First-principles data

[TASK] trigonal Hf3Ta2S3Se7 (#156): electronic DOS in a window of about ±0.4 eV centered on the Fermi energy = 0.274 states/eV per atom
[LAK] 1T-NbTe2 (#164): electronic DOS in a window of about ±0.4 eV centered on the Fermi energy = 0.562 states/eV per atom
[HSE06] tetragonal W2MoGe2Si4 (#107), V_{Mo}^×, 36-atom host supercell: electronic DOS in a window of about ±0.4 eV centered on the Fermi energy = 0.123 states/eV per atom
[r2SCAN] TaW2Mo (Immm), neutral W-on-Ta antisite, 36-atom cell: electronic DOS in a window of about ±0.4 eV centered on the Fermi energy = 0.402 states/eV per atom
[r2SCAN] monoclinic Y6SbTe3S2 (#12), V_{Y}^× (site 1 of 2), 36-atom host supercell: electronic DOS in a window of about ±0.4 eV centered on the Fermi energy = 0.380 states/eV per atom
[r2SCAN-L] tetragonal Pt5SnSb (#123), Si_{Sb}, 1/4 substitution: electronic DOS in a window of about ±0.4 eV centered on the Fermi energy = 0.336 states/eV per atom
[r2SCAN] rutile-type RuO2, Na_{Ru}, 1/8 substitution: electronic DOS in a window of about ±0.4 eV centered on the Fermi energy = 0.533 states/eV per atom
[HSE06] rhombohedral Ag5In (#155), Cd_{In}, 1/4 substitution: electronic DOS in a window of about ±0.4 eV centered on the Fermi energy = 0.222 states/eV per atom
[rVV10] TiHf2TaSe8 (C2/m): electronic DOS in a window of about ±0.4 eV centered on the Fermi energy = 0.394 states/eV per atom
[WC] Zr12PdIn3 (P4/mmm), Ti substituting for Zr (site 3 of 5), 8.33% Ti: electronic DOS in a window of about ±0.4 eV centered on the Fermi energy = 1.087 states/eV per atom
[r2SCAN+rVV10] ScRh2NiB (P4/mmm), neutral B vacancy, 30-atom cell: electronic DOS in a window of about ±0.4 eV centered on the Fermi energy = 0.597 states/eV per atom
[r2SCAN] orthorhombic Hf5Co2Pt (#69): electronic DOS in a window of about ±0.4 eV centered on the Fermi energy = 0.973 states/eV per atom
[PBEsol] orthorhombic Sr2Au3Sn4Ge (#21), Cu_{Au} (5-fold site), 1/9 substitution: electronic DOS in a window of about ±0.4 eV centered on the Fermi energy = 0.343 states/eV per atom
[AM05] PdAl (P213), W substituting for Pd, 1 in 16: electronic DOS in a window of about ±0.4 eV centered on the Fermi energy = 0.348 states/eV per atom
[r2SCAN] Hf2TiInC (P2/m), Sc substituting for Hf, 1 in 12: electronic DOS in a window of about ±0.4 eV centered on the Fermi energy = 0.612 states/eV per atom
[HSE06] orthorhombic SrPd2Ga5 (#71): electronic DOS in a window of about ±0.4 eV centered on the Fermi energy = 0.262 states/eV per atom
[HSE12s] rhombohedral YSc2N (#166), Y_{Sc}^×, 36-atom host supercell: electronic DOS in a window of about ±0.4 eV centered on the Fermi energy = 0.851 states/eV per atom
[HSE06] orthorhombic Cs2PdAuO4 (#38), V_{Pd}^×, 32-atom host supercell: electronic DOS in a window of about ±0.4 eV centered on the Fermi energy = 0.394 states/eV per atom
[HISS] orthorhombic ScHfZr6 (#38), Nb_{Hf}, 1/4 substitution: electronic DOS in a window of about ±0.4 eV centered on the Fermi energy = 0.550 states/eV per atom
[LDA] FeAlGe (I4mm), As substituting for Ge, 1 in 9: electronic DOS in a window of about ±0.4 eV centered on the Fermi energy = 0.426 states/eV per atom, degree of spin polarisation around EF = -0.83 %, total spin magnetic moment of the cell = 9.596 Bohr magnetons, largest local magnetic moment (spin contribution) = 1.194 Bohr magnetons
[r2SCAN] monoclinic LaZnC (#12): electronic DOS in a window of about ±0.4 eV centered on the Fermi energy = 0.663 states/eV per atom
[r2SCAN] rhombohedral HfZr2NbN4 (#166), C_{N} (next to 3 Hf and 3 Zr), 6.25% C doping: electronic DOS in a window of about ±0.4 eV centered on the Fermi energy = 0.295 states/eV per atom
[HSE06] tetragonal SrRuAgP (#129), V_{Sr}^×, 32-atom host supercell: electronic DOS in a window of about ±0.4 eV centered on the Fermi energy = 0.274 states/eV per atom
[PBEsol] GdCo2Si2 (I4/mmm), neutral Co-on-Gd antisite, 40-atom cell: electronic DOS in a window of about ±0.4 eV centered on the Fermi energy = 0.618 states/eV per atom, degree of spin polarisation around EF = 4.70 %, total spin magnetic moment of the cell = 7.223 Bohr magnetons, largest local magnetic moment (spin contribution) = 7.024 Bohr magnetons
[r2SCAN+D3(BJ)] trigonal Hf4ZrS9Te (#156): electronic DOS in a window of about ±0.4 eV centered on the Fermi energy = 0.190 states/eV per atom
[HSE06] La2Rh3AuGa4 (P-4m2): electronic DOS in a window of about ±0.4 eV centered on the Fermi energy = 0.608 states/eV per atom
[HSE06] monoclinic ZrTi4 (#12), Sc_{Ti}, 1/24 substitution: electronic DOS in a window of about ±0.4 eV centered on the Fermi energy = 1.021 states/eV per atom
[optB88-vdW] trigonal InSnSb (#156), Mg_{In}, 1/9 substitution: electronic DOS in a window of about ±0.4 eV centered on the Fermi energy = 0.437 states/eV per atom
[PBEsol] hexagonal La3Y2Sn3 (#193): electronic DOS in a window of about ±0.4 eV centered on the Fermi energy = 1.018 states/eV per atom
[optB88-vdW] tetragonal CaLa5 (#123): electronic DOS in a window of about ±0.4 eV centered on the Fermi energy = 1.643 states/eV per atom
[PBEsol] monoclinic La4Te3S5 (#3): electronic DOS in a window of about ±0.4 eV centered on the Fermi energy = 0.095 states/eV per atom
[r2SCAN] monoclinic Ti2WCu4Al (#11): electronic DOS in a window of about ±0.4 eV centered on the Fermi energy = 0.609 states/eV per atom